r2SCAN-L gives RhCoNb₆ (P4̄m2) (2 + 2 superlattice) a computed E_g of 0.00 eV. OFR2 predicts that Sr₂Ag₂AsBi (P3m1) has a computed E_g of 0.00 eV. revM11 predicts that Sc₂LiNaS₄ (P3m1) (2 + 2 superlattice) has a computed E_g of 7.57 eV. SCAN gives AlReSi (P4/nmm) a computed E_g of 0.74 eV. evGW0@r2SCAN predicts that MgCd₃S₄ (R3m) has a computed E_g of 2.74 eV. v2-sregTM predicts that FeMoV₃Ti₃ (R3) (1 + 1 superlattice) has a computed E_g of 0.00 eV. r²SCAN predicts that CdMgSe₂ (P4/mmm) (remark: doubtful: the gap is so narrow that the bands may be crossed or inverted) has a computed E_g of 0.02 eV. B3LYP gives SbGaSe₂Te (R3m) a computed E_g of 0.64 eV. DD-PBE0 gives Zn₂SeS (P4̄m2) (2 + 2 superlattice) a computed E_g of 2.75 eV. r²SCAN predicts that SnMgSe₂ (P4/mmm) (1 + 1 superlattice) has a computed E_g of 0.00 eV. PBE0 gives CdCu₂GeSe₂S₂ (P4̄2m) (2 + 2 superlattice) a computed E_g of 1.89 eV. GW (G0W0 from r2SCAN) gives LaTaO4 (Cmc21) a computed E_g of 5.21 eV.